monoclinic ZrO2 in P21/c, Cu on Zr's site, charge +1, spin 1, about C1 symmetry, nucleus: Zr with 7 O at 2.04 to 2.36 Å, 2.36 Å from the atom with the most spin | PBEsol on HSE06 geometries (remark: hardly checked against measurements for such a metal; a lower, rearranged state exists; the isotropic part lacks core polarization) | ⁹¹Zr dipolar hyperfine term T (A∥ = a_iso + 2T): -0.26 MHz